Simulation summary

Q: What does DFT-r2SCAN give for Sc at the Σ7 symmetric tilt grain boundary with [0001] tilt axis and (21-30) boundary plane in hcp Ru (substituting for Ru 2.7 Å from the boundary plane, one solute atom per 0.61 nm²) (remark: this method missed its lab check)?
A: The solute segregation energy, referenced to a substitutional site in bulk Ru (negative values favour segregation) is -1.20 eV.